Computed values

cubic La6Sn2NO (space group Fm-3m, #225), substitutional carbon on the oxygen site, substitution level 1/4 by GGA-PBEsol (remark: doubtful) → density of electronic states g(E) within roughly 0.4 eV on either side of the Fermi level 0.674 states/eV per atom
tetragonal Mg4AgIn5 (space group P4/mmm, #123), neutral magnesium on the indium site (site 1 of 3), supercell size: 40 atoms by r2SCAN+D3(BJ)-ATM → density of electronic states g(E) within roughly 0.4 eV on either side of the Fermi level 0.370 states/eV per atom
orthorhombic V6WMo (space group Amm2, #38), substitutional tantalum on the molybdenum site, substitution level 1/4 by HSE → density of electronic states g(E) within roughly 0.4 eV on either side of the Fermi level 0.913 states/eV per atom
tetragonal Zr5In2Sn (space group I4/mcm, #140), substitutional germanium on the indium site, substitution level 1/8 by GGA-PBEsol → density of electronic states g(E) within roughly 0.4 eV on either side of the Fermi level 1.079 states/eV per atom